HSE06 run on SnS2 (Fd-3m), Au substituting for Sn, 12.5% Au finished: theoretical gap between filled and empty levels = 0.000 eV
PBEsol run on LuNbN2 (P63/mmc) finished: theoretical gap between filled and empty levels = 0.000 eV
HSE06 run on Ge2O6Zr (C2/c, No. 15), vanadium incorporated on the Zr sublattice, 1 of 4 replaced finished: theoretical gap between filled and empty levels = 2.984 eV, net spin moment of the cell = 1 μB, largest spin moment on one atom = 0.823 μB
r2SCAN+rVV10 run on F7Na2NiV (Imma, No. 74), neutral vanadium-on-Ni antisite, 44 atoms/cell (remark: not the ground state) finished: theoretical gap between filled and empty levels = 0.175 eV
HLE16 run on SrLa2RuO6 (R-3) finished: theoretical gap between filled and empty levels = 0.293 eV
r2SCAN run on SSiZr (P4/nmm, No. 129) finished: theoretical gap between filled and empty levels = 0.000 eV
r2SCAN run on SnGe5 (P21), In substituting for Ge (site 5 of 5), 1 in 20 finished: theoretical gap between filled and empty levels = 0.000 eV
vdW-DF2 run on Ga3In4N7 (R3m, No. 160), neutral Cu_i defect, 42 atoms/cell finished: theoretical gap between filled and empty levels = 0.000 eV
vdW-DF2 run on spinel S2Ti, P_Ti defect, 1 of 16 replaced finished: theoretical gap between filled and empty levels = 0.000 eV
r2SCAN+D3(BJ)-ATM run on As2CaCu2Sr (P-3m1, No. 164), neutral Cu_As defect, 24 atoms/cell finished: theoretical gap between filled and empty levels = 0.000 eV
rev-vdW-DF2 run on Hf4S3Se5 (Pm), Bi substituting for Se (site 2 of 5), 1 in 10 finished: theoretical gap between filled and empty levels = 0.000 eV
rVV10 run on AtBi (C2/m, No. 12), Te_Bi defect (5-fold site), 1 of 12 replaced (remark: doubtful: the moment doesn't fit the electron count, so bands are partly filled on this k-mesh) finished: theoretical gap between filled and empty levels = 0.000 eV
PBEsol run on HgSe2Te2Zn3 (P3m1, No. 156), In_Zn defect (next to 4 Se), 1 of 12 replaced (remark: doubtful: the moment doesn't fit the electron count, so bands are partly filled on this k-mesh) finished: theoretical gap between filled and empty levels = 0.000 eV
rev-vdW-DF2 run on NbAs2 (C2/m) finished: theoretical gap between filled and empty levels = 0.000 eV
PBEsol run on AuKTe (P63/mmc, No. 194), Sb_Te defect, 1 of 8 replaced finished: theoretical gap between filled and empty levels = 0.000 eV
DD-RSH-CAM run on KMgH9C2O10 (P-1), neutral Li interstitial, 46-atom cell finished: theoretical gap between filled and empty levels = 5.418 eV, net spin moment of the cell = 1 μB, largest spin moment on one atom = 0.288 μB
HSE06 run on Ba3W2O9 (R-3c), Ir substituting for W, 1 in 4 finished: theoretical gap between filled and empty levels = 2.537 eV, net spin moment of the cell = 3 μB, largest spin moment on one atom = 1.497 μB
r2SCAN run on zinc-blende MgSe (F-43m), Rh substituting for Mg, 12.5% Rh finished: theoretical gap between filled and empty levels = 0.742 eV
PBEsol run on Cu2Se2SiTe2Zn (C2, No. 5), Ge_Si defect, 1 of 4 replaced finished: theoretical gap between filled and empty levels = 0.158 eV
optB88-vdW run on Ba2BiTaO6 (R-3), Pd substituting for Bi, 1 in 4 finished: theoretical gap between filled and empty levels = 0.000 eV
vdW-DF-cx run on Ba2RuN2 (I4/mmm) finished: theoretical gap between filled and empty levels = 0.000 eV
r2SCAN-L run on Sn2Ge2SSe7 (P1), Cl substituting for Se (site 6 of 7), 1 in 14 finished: theoretical gap between filled and empty levels = 0.000 eV
HSE06 run on AsNb5P5Ta (P1, No. 1), Pb_As defect, 1 of 4 replaced finished: theoretical gap between filled and empty levels = 0.000 eV
r2SCAN+rVV10 run on beta-Al9Mn3Si (remark: doubtful: the moment doesn't fit the electron count, so bands are partly filled on this k-mesh) finished: theoretical gap between filled and empty levels = 0.000 eV